{"formula": "an isolated pair of neutral Cl and Xe atoms", "case": "lowest electronic state found, relative to the separate atoms", "xc": "scalar-relativistic LDA", "remark": "not checked against measurements", "potential energy of interaction with the atoms 0.25 Å apart [eV]": 9483.5, "potential energy of interaction with the atoms 0.3 Å apart [eV]": 6289.1, "potential energy of interaction with the atoms 0.35 Å apart [eV]": 4240.9, "potential energy of interaction with the atoms 0.4 Å apart [eV]": 2976.0, "potential energy of interaction with the atoms 0.45 Å apart [eV]": 2165.4, "potential energy of interaction with the atoms 0.5 Å apart [eV]": 1626.4}